| Formula | Space group | Case | Theory | Remark | Result |
|---|---|---|---|---|---|
| ordered PdSi0.5Ge0.5 | Pmc2_1, orthorhombic | (010) surface plane, 18.5 Å film | DFT (PBE) | - | average DOS within approximately ±0.2 eV of the Fermi level 0.371 states/eV per atom |
| tricobalt tetraselenide | C2/m, monoclinic | (001) surface plane, 10.6 Å film | DFT (PBEsol) | - | average DOS within approximately ±0.2 eV of the Fermi level 0.911 states/eV per atom; largest atomic spin magnetic moment 0.000 μ_B |
| Al-Cu compound Al2Cu | - | (101) film, about 8 Å thick | DFT (PBEsol) | doubtful | average DOS within approximately ±0.2 eV of the Fermi level 0.364 states/eV per atom |
| tungsten iron boride (W2FeB2) | Immm, orthorhombic | - | DFT (PBEsol) | - | average DOS within approximately ±0.2 eV of the Fermi level 0.569 states/eV per atom |
| Ti-W compound TiW | Cmmm, orthorhombic | (010) surface plane, 13.7 Å film | DFT (PBE) | - | average DOS within approximately ±0.2 eV of the Fermi level 1.495 states/eV per atom |
| Co-Cu compound CoCu | C2/m, monoclinic | - | DFT-LDA | - | average DOS within approximately ±0.2 eV of the Fermi level 0.870 states/eV per atom; average electron speed at the Fermi level 2.921 10⁵ m/s; spin polarization ratio near the Fermi energy -59.79 %; largest atomic spin magnetic moment 1.471 μ_B |
| cobalt monoaluminide | R-3m, rhombohedral | (10-10) surface plane, 4.6 Å film | DFT (PBEsol) | - | average DOS within approximately ±0.2 eV of the Fermi level 0.753 states/eV per atom; spin polarization ratio near the Fermi energy -21.10 %; largest atomic spin magnetic moment 1.336 μ_B |
| palladium monosilicide | P2_13, cubic | - | DFT (PBEsol) | - | average DOS within approximately ±0.2 eV of the Fermi level 0.324 states/eV per atom |